First-principles data

Within PBEsol, orthorhombic TaNbSb2O10 (Amm2) is found to have a ΔHf of -1.94 eV atom⁻¹.
monoclinic SrAs3 (C2/m) was studied in HSE06, where its ΔHf equals -0.66 eV atom⁻¹.
monoclinic Ag3SbS2Se2 (C2) was studied in optPBE-vdW, where its ΔHf equals -0.14 eV atom⁻¹.
rhombohedral La2Rh3Al (R-3m) was studied in r²SCAN, where its ΔHf equals -0.89 eV atom⁻¹.